MnReRh4Al6 in I4/mmm by PBEsol -> volume 13.3 Å³/atom
BaPd in R-3m by r²SCAN (remark: doubtful) -> lowest optical phonon at the zone centre (negative if imaginary) 48.50 cm⁻¹, resistivity from phonons at 300 K (in the basal plane) 23.24 μΩ cm, resistivity from phonons at 300 K (along c) 21.74 μΩ cm, electron-phonon coupling constant λ 0.086, electrons' mean free path at 300 K 31.22 nm